When an electron trapped by its own lattice distortion in SrGa₂As₂ (P2/m) is calculated with r²SCAN (remark: no self-trapped carrier was found), the trapping energy is 0.00 eV.
When an electron trapped by its own lattice distortion in BaIn₂O₄ (P2₁/c) is calculated with r²SCAN (remark: no self-trapped carrier was found), the trapping energy is 0.00 eV.
When a self-trapped hole in In2Se2S (I41md) is calculated with r2SCAN+rVV10, the trapping energy is 0.06 eV, the level energy relative to the VBM (E − E_VBM) is 0.73 eV and the distortion energy E_dist is 0.67 eV.
We ran r2SCAN+rVV10 on an electron trapped by its own lattice distortion in ordered GeSe₀.₈₇₅S₀.₁₂₅ (P1̄) (remark: no self-trapped carrier was found) and found that its trapping energy is 0.00 eV.
When an electron trapped by its own lattice distortion in Mg₄Sb₂O₉ (P3̄c1) is calculated with r²SCAN, the trapping energy is 0.12 eV, the depth of the level below the bottom of the conduction band is 1.57 eV, the distortion energy E_dist is 1.45 eV and the activation energy for hopping is 0.12 eV.
When an electron trapped by its own lattice distortion in 1T-TiS₂ is calculated with r2SCAN+rVV10 (remark: no self-trapped carrier was found), the trapping energy is 0.00 eV.
We ran r2SCAN+rVV10 on an electron trapped by its own lattice distortion in PbC₁₂N₄H₁₀Br₂ (P1̄) (remark: no self-trapped carrier was found) and found that its trapping energy is 0.00 eV.
When a self-trapped hole in AgBSe2 (I-42d) is calculated with r²SCAN (remark: no self-trapped carrier was found), the trapping energy is 0.00 eV.
When a self-trapped hole (STH) in La₂MoO₆ (I4₁/acd) is calculated with r²SCAN, the trapping energy is 0.57 eV, the level energy relative to the VBM (E − E_VBM) is 1.66 eV, the distortion energy E_dist is 1.09 eV and the activation energy for hopping is 0.03 eV.
When an electron trapped by its own lattice distortion in ordered In₀.₂₅Al₀.₇₅N (Cm) is calculated with r²SCAN (remark: no self-trapped carrier was found), the trapping energy is 0.00 eV.
When a self-trapped hole (STH) in SrMgGe (Pnma) is calculated with r²SCAN (remark: no self-trapped carrier was found), the trapping energy is 0.00 eV.
When an electron trapped by its own lattice distortion in RbLuO₂ (R3̄m) is calculated with r²SCAN (remark: no self-trapped carrier was found), the trapping energy is 0.00 eV.